Simulation summary

Calculations on the trigonal MnTiBa2Se6 (10-10) surface (P-3m1) (18.0 Å film) with DFT (PBEsol) (remark: not the ground state) yield a density of states within about 0.2 eV of the Fermi level of 0.326 states/eV per atom, a spin polarisation near the Fermi level of -3.45 % and a largest spin moment on one atom of 2.686 μB.
With r²SCAN+rVV10, we obtain for the LiMgPdSn-type SnCoFeTi (110) surface (8.5 Å film) (remark: doubtful) a density of states within about 0.2 eV of the Fermi level of 0.616 states/eV per atom, a spin polarisation near the Fermi level of -7.00 % and a largest spin moment on one atom of 2.914 μB.
Calculations on the tetragonal HfY2N3 (110) surface (I4/mmm) (9.5 Å film) with HSE06 hybrid DFT yield a density of states within about 0.2 eV of the Fermi level of 0.172 states/eV per atom.
Calculations on the rhombohedral TiZrC2 (11-20) surface (R-3m) (6.4 Å film) with DFT (PBEsol) yield a density of states within about 0.2 eV of the Fermi level of 0.229 states/eV per atom.
With HSE06 hybrid DFT, we obtain for the orthorhombic Ni2LaSbN (100) surface (Cmcm) (5.6 Å film) a density of states within about 0.2 eV of the Fermi level of 0.307 states/eV per atom.
With MGGAC, we obtain for the monoclinic In3Pd2Ca2 (110) surface (C2/m) (8.0 Å film) (remark: doubtful) a density of states within about 0.2 eV of the Fermi level of 0.483 states/eV per atom.
Calculations on the (11-20) surface of Y2GaTe (R-3m) (10.1 Å film) with HSE06 hybrid DFT yield a density of states within about 0.2 eV of the Fermi level of 0.404 states/eV per atom.
Calculations on the cubic InAuSb (110) surface (F-43m) (7.1 Å film) with r2SCAN meta-GGA (remark: doubtful) yield a density of states within about 0.2 eV of the Fermi level of 0.422 states/eV per atom.
With DFT (PBEsol), we obtain for a slab model of the (100) surface of Al8Mo2Nb (about 14 Å thick (on the ordered crystal's own axes), with Co for the outermost Al) a density of states within about 0.2 eV of the Fermi level of 0.552 states/eV per atom, a spin polarisation near the Fermi level of 2.63 % and a largest spin moment on one atom of 0.950 μB.
Calculations on the tetragonal RuLaNAs (100) surface (P4/nmm) (4.0 Å film) with HSEsol yield a density of states within about 0.2 eV of the Fermi level of 0.514 states/eV per atom.
Calculations on a two-dimensional crystal of monoclinic PtTaS2Se2 (Cm) (3 layers) with rVV10 yield a density of states within about 0.2 eV of the Fermi level of 0.609 states/eV per atom.
With r2SCAN meta-GGA, we obtain for the orthorhombic InRu3Sc2 (100) surface (Cmmm) (6.6 Å film) a density of states within about 0.2 eV of the Fermi level of 1.002 states/eV per atom.
Calculations on monoclinic ZnLa2Si (P21/m) with r2SCAN meta-GGA yield a density of states within about 0.2 eV of the Fermi level of 0.745 states/eV per atom.
Calculations on a two-dimensional crystal of rhombohedral InSb2Te4 (R-3m) (1 layer) with MS-PBEl (remark: doubtful) yield a density of states within about 0.2 eV of the Fermi level of 0.514 states/eV per atom.
With HSE06 hybrid DFT, we obtain for the hexagonal Ni3SrGe2 (10-10) surface (P63/mmc) (6.9 Å film) a density of states within about 0.2 eV of the Fermi level of 0.510 states/eV per atom.
With HISS+SOC, we obtain for the cubic ZnAuLaCa (110) surface (F-43m) (7.7 Å film) a density of states within about 0.2 eV of the Fermi level of 0.708 states/eV per atom.
Calculations on the L1₂-ordered AgPt3 (311) surface (7.1 Å film) with r2SCAN meta-GGA (remark: doubtful) yield a density of states within about 0.2 eV of the Fermi level of 1.097 states/eV per atom.
With MGGAC, we obtain for the (100) surface of V5Cr4 (I4/mmm) (8.7 Å film) a density of states within about 0.2 eV of the Fermi level of 1.091 states/eV per atom.
Calculations on the cubic Mo3V (110) surface (Fm-3m) (6.5 Å film) with HISS (remark: doubtful) yield a density of states within about 0.2 eV of the Fermi level of 0.758 states/eV per atom.
With DFT-LDA, we obtain for tetragonal MnMgSi (P4/nmm) a density of states within about 0.2 eV of the Fermi level of 0.552 states/eV per atom, a spin polarisation near the Fermi level of 2.16 % and a largest spin moment on one atom of 1.644 μB.
Calculations on hexagonal Bi2GaZr6 (P-62m) with DFT (PBEsol) yield a density of states within about 0.2 eV of the Fermi level of 0.379 states/eV per atom, a shear modulus (Hill average) of 54.41 GPa, a Young's modulus (Hill average) of 140.5 GPa, an elastic constant C11 of 190.5 GPa, an elastic constant C12 of 85.87 GPa and an elastic constant C13 of 79.71 GPa.
With r2SCAN meta-GGA, we obtain for the monoclinic Au2Ni (001) surface (C2/m) (6.7 Å film) a density of states within about 0.2 eV of the Fermi level of 0.585 states/eV per atom, a spin polarisation near the Fermi level of -44.22 % and a largest spin moment on one atom of 0.653 μB.
With r2SCAN meta-GGA, we obtain for the rhombohedral ZnAg4Mg2Ba (11-20) surface (R-3m) (9.2 Å film) (remark: doubtful) a density of states within about 0.2 eV of the Fermi level of 0.441 states/eV per atom.
Calculations on the orthorhombic BiSn2Sr2 (110) surface (Cmmm) (13.1 Å film) with vdW-DF yield a density of states within about 0.2 eV of the Fermi level of 0.406 states/eV per atom.